Computed values

When an atomically thin sheet of orthorhombic stannous sulfate (SnSO₄) (Pnma) (1 monolayer) is calculated with DFT (LDA), the electron affinity χ is 3.79 eV.

When an atomically thin sheet of W₂MoTeS₂Se₃ is calculated with DFT-PBE (remark: doubtful), the electron affinity χ is 3.94 eV.

We ran DFT (r2SCAN) on a monoclinic In₃GaN₄(010) slab (Cm) (7.0 Å thick film) and found that its electron affinity χ is 4.71 eV.

When an orthorhombic Cd₂HgSTe₂(010) slab (Imm2) (4.5 Å thick film) is calculated with DFT (LDA), the electron affinity χ is 4.24 eV.

We ran DFT-PBEsol on an atomically thin sheet of Pt₄SeS₇ (remark: doubtful) and found that its electron affinity χ is 4.68 eV.

When a sheet of Ti2Sn3S10 (C2/m) (1 layer) is calculated with vdW-DF-cx, the electron affinity χ is 5.59 eV.

When a pyrite-type palladium(II) fluoride(001) slab (5.3 Å thick film) is calculated with DFT (r2SCAN) (remark: doubtful: the cells may differ in a second way, such as a distortion that only some of them made, so their differences needn't come from the stated change), the electron affinity χ is 6.10 eV.

When the neutral V_Al defect in a sheet of Al₂BN₃ (24-atom supercell) is calculated with DFT-PBEsol, the electron affinity χ is 5.10 eV.

When a trigonal ScGaN₂(11-20) slab (P3m1) (8.4 Å thick film) is calculated with DFT-PBEsol, the electron affinity χ is 2.54 eV.

We ran vdW-DF-cx on a sheet of GeSb2Se4 (R3m) (1 layer) (remark: doubtful) and found that its electron affinity χ is 5.58 eV.

When a monoclinic Ta₂Nb₃N₅(100) slab (C2) (5.2 Å thick film) is calculated with TPSS, the electron affinity χ is 3.09 eV.

When a trigonal Sc₂AlN₃(10-10) slab (P-3m1) (5.3 Å thick film) is calculated with vdW-DF, the electron affinity χ is 2.96 eV.

We ran HSE06+D3(BJ) on an atomically thin sheet of δ-gallium selenide (1 monolayer) and found that its electron affinity χ is 3.42 eV. Experimentally, GaSe (phase not stated) has an electron affinity of 3.35 eV.

When the (001) surface of Mg2ZnO3 (Immm) (9.1 Å film) is calculated with DFT-PBEsol, the electron affinity χ is 3.12 eV.

When Sn substituting for Sb in a sheet of MnSb2F12 (16.7% Sn) is calculated with PBEsol+U (remark: doubtful), the electron affinity χ is 9.14 eV.

When an atomically thin sheet of monoclinic BiSb₃S₃Te₃ (Cm) (1 monolayer) is calculated with PBE+D3(BJ) (remark: doubtful), the electron affinity χ is 4.05 eV.